DFT results

RPBE//r2SCAN+rVV10 predicts that the reaction Sn(NMe2)4 → Sn(NMe2)3* + NMe2* (dissociative adsorption) on bare α-quartz SiO2(0001), closed by siloxane bridges (1.44 nm² simulation cell) (remark: r2SCAN+rVV10 missed its lab check on barriers; may be largely strain) has an activation barrier (from the adsorbed state) of 4.01 eV, a transition-state energy (relative to the separated reactants) of 4.70 eV and an overall barrier (largest rise from any state to a later one) of 4.70 eV.